Simulation summary

r²SCAN+rVV10 gives RuO4 adsorbed on a full inhibitor layer of diethyl sulfide (bound by Et2S → C2H5S* + C2H5*; 2.5 per nm²), less one molecule per cell, on clean Ru(0001) surface (1.57 nm² supercell) (remark: not checked against measurements; a structure isn't fully relaxed) a molecular adsorption energy, E(surface + molecule) − E(surface) − E(molecule) of -4.64 eV.
optB88-vdW//r²SCAN+rVV10 gives TaCl5 adsorbed on a full inhibitor layer of butanethiol (bound by BuSH → C4H9S* + ½ H2; 6.1 per nm²), less one molecule per cell, on clean W(110) surface (1.48 nm² supercell) (remark: not checked against measurements; it binds more strongly between the inhibitors; the adsorbed precursor is ionized, so this holds only at about one per cell; the reference layer relaxed to a lower form) a molecular adsorption energy, E(surface + molecule) − E(surface) − E(molecule) of -1.12 eV.
r²SCAN+rVV10 gives trimethylindium adsorbed on a full inhibitor layer of butanethiol (bound by BuSH + OH* → C4H9S* + H2O; 3.3 per nm²), less one molecule per cell, on amorphous HfO2 with 6.7 OH/nm² (1.19 nm² supercell) (remark: not checked against measurements; one patch of a glass that a learned potential made) a molecular adsorption energy, E(surface + molecule) − E(surface) − E(molecule) of -1.05 eV.
optB88-vdW//r²SCAN+rVV10 gives RuO4 adsorbed on a full inhibitor layer of diethyl sulfide (bound by Et2S → C2H5S* + C2H5*; 2.2 per nm²) on clean TiN (100) facet (1.78 nm² supercell) (remark: not checked against measurements; its electronic state is in doubt) a molecular adsorption energy, E(surface + molecule) − E(surface) − E(molecule) of -4.93 eV.
optB88-vdW//r²SCAN+rVV10 gives H2 adsorbed on amorphous SiO2 with 4.1 OH per nm², carrying the product of O-H* + WCl5 → O-WCl4* + HCl (1.45 nm² cell) (remark: not checked against measurements; one patch of a glass that a learned potential made; the precursor's own reaction is doubtful; the slab has a lower form) a molecular adsorption energy, E(surface + molecule) − E(surface) − E(molecule) of -0.09 eV.